Computed values

a Pca2_1 ZrO2 (111) slab in vacuum (5 cation layers) (polar direction c, 46 Å² surface cell with 1 H⁺ attached to the negative face and 1 F⁻ to the positive face) was studied in r2SCAN+rVV10 (remark: not checked against measurements), where its polar displacement at the film centre normalised to bulk, projected on the bulk polarisation direction equals 102 %, its magnitude of the in-plane relative cation–anion displacement in the middle of the slab equals 0.234 angstrom and its polar displacement of cations relative to anions at the film center, toward the positive surface equals 0.181 angstrom.
an extra Ca atom in methyl-doped organosilicate glass (SiCOH) at one CH3 to three Si (averaged over the lowest-energy site in each cell) was studied in r2SCAN+rVV10 on r2SCAN geometries (remark: not checked against measurements; the glass is a bond-switching model), where its (2+/0) defect level above the top of the valence band equals 3.65 eV.
AlH3Cl_ads on iridium (111) was studied in rev-vdW-DF2 (remark: a bond is so stretched that an adsorbate may be little more than its pieces), where its nearest surface Ir distance from adsorbate Al equals 2.47 angstrom, its nearest surface Ir distance from adsorbate H equals 1.63 angstrom and its Al–Cl bond length in the adsorbate equals 2.09 angstrom.
wurtzite AlN with Ga on 16.7% of the cation sites and Lu on 16.7% of the cation sites (stress-free, one quasi-random Al32Ga8Lu8N48 cell) was studied in DFT-LDA, where its low-frequency dielectric constant for E ⊥ c, clamped cell equals 9.23 and its ε_zz (static, z ∥ c) at constant strain equals 11.12.
the gas-phase dissociative electron attachment e⁻ + AlMe2(CH2Ph) → AlMe(CH2Ph)⁻ + CH3 was studied in B2GP-PLYP-D3(BJ)//ωB97X-D3(BJ) (remark: not checked against measurements), where its thermochemical threshold E_th(0 K) equals 2.32 eV.
Within optB88-vdW//r2SCAN+rVV10, the reaction Ta(NMe2)5 → Ta(NMe2)4* + NMe2* (Ta(NMe2)5 = pentakis(dimethylamido)tantalum) at a full inhibitor layer of bis(dimethylamino)dimethylsilane (bound by SiMe2(NMe2)2 → SiC6H17N2* + ½ H2; 1.9 per nm²) on bare Ru(0001) (1.57 nm² cell) (remark: not checked against measurements; a product has no bond to the surface, and might desorb; the inhibitors move aside, over an unknown barrier) is found to have a ΔE, separated reactants → adsorbed products of 0.69 eV.
Within r²SCAN, a Zn atom (bonded to 4 O; 3.71 Å from the defect) at an O vacancy (charge 0; the missing O was bonded to 2 In and 1 Zn; nearest metals In at 1.6 Å, In at 1.9 Å, Zn at 3.4 Å, Zn at 3.4 Å and Zn at 3.5 Å) in amorphous InGaZnO4 of low density (5.53 g/cm³) (remark: not checked against measurements; a learned potential made the glass; with the core hole its sign may differ) is found to have an initial-state Zn 1s core-level shift (CLS) from the mean Zn binding energy in the defect-free film of 0.10 eV and a ΔE_B(Zn 1s, initial state) with respect to the same site in the defect-free cell of -0.28 eV.
Within HSE06 on r2SCAN geometries, an H atom (neighbours Ga at 1.64 Å (which has 4 O), Ga at 1.85 Å (4 O); nearest O at 2.54 and 2.62 Å) at an O vacancy holding one H (charge +1; as H on metal; the missing O was bonded to 3 Ga; nearest metals Ga at 1.8 Å, Ga at 1.8 Å, Ga at 2.6 Å, Ga at 3.1 Å and Ga at 3.4 Å) in Ga2O3 in the amorphous state (remark: such values missed their lab check, which had only other elements; a learned potential made the glass) is found to have a NQCC C_Q for ²H of 0.084 MHz and an EFG asymmetry parameter η of 0.17.
Within HSE, monoclinic (P21/c) HfO2 with Gd on 3.12% of the cation sites and F on 1.56% of the anion sites (stress-free, one quasi-random Hf31GdO63F cell) (remark: not checked against measurements) is found to have a mean electronic dielectric constant of 4.23.
Within PBE0-D3(BJ)//ωB97X-D3(BJ), the gas-phase dissociative electron attachment e⁻ + MnO(OH) → MnO + OH⁻ (remark: not checked against measurements) is found to have a thermochemical threshold E_th(0 K) of 1.98 eV.
Within ωB97M-V/C-PCM//B3LYP-D4, the aqueous cleavage of the Si-O bond of Si(OH)3-OPO(OH)2 (a cluster model of phosphosilicate glass) by water (helped by H3PO4) (3 additional explicit water molecules, 1 M etchant, associative mechanism) (remark: this method missed its lab check; the change with temperature is unreliable) is found to have a lg(k/s⁻¹) per bond from Eyring theory at 80 °C and c(etchant) = 1 mol/L of 5.1 and a lg(k/s⁻¹) per bond from Eyring theory at 160 °C and c(etchant) = 1 mol/L of 4.2.
Within DD-PBE0 on HSE06 geometries, Au on Si's site next to interstitial H in diamond cubic Si in Fd-3m (charge +1, spin 1/2, about C1 symmetry, nucleus: Si with 3 Si at 2.32 to 2.39 Å and 1 Au at 2.36 Å, 4.01 Å from the atom with the most spin) is found to have an atomic spin population (Voronoi partitioning) of 0.055 electrons.